Formula, Space group, System, Theory, Result
Mn3Ge2, R-3m, (01-12) surface, r²SCAN, work function φ 4.30 eV
AuSe₂, "P2₁/m, monoclinic", -, HSE06, computed E_g^dir 1.03 eV; density 7.87 g/cm³; energy relative to the most stable decomposition products 47 meV/atom